First-principles data

We ran r2SCAN on YAuF₆ [C2, no. 5] and found that its atomic volume is 13.7 Å^3/atom. When ZnSbP [Pna21] (no spin) is calculated with r2SCAN+rVV10, the atomic volume is 25.0 Å^3/atom. When AgGaGe₂As₄ [I4̄, no. 82] is calculated with r2SCAN, the atomic volume is 23.5 Å^3/atom. We ran r2SCAN on V3CoNi2Si3 [P21/c] and found that its atomic volume is 12.1 Å^3/atom. When Ti₃MoN₅ [C2/m, no. 12] is calculated with r2SCAN, the atomic volume is 10.3 Å^3/atom. When KMoAsS [R3m, no. 160] is calculated with r2SCAN+rVV10, the atomic volume is 20.1 Å^3/atom. When NiSb₃O₆ [Pbam, no. 55] is calculated with r2SCAN+U+rVV10, the atomic volume is 15.6 Å^3/atom. When Ba₂LaRuNb₄O₁₅ [P4/mbm, no. 127] is calculated with r2SCAN, the atomic volume is 13.6 Å^3/atom.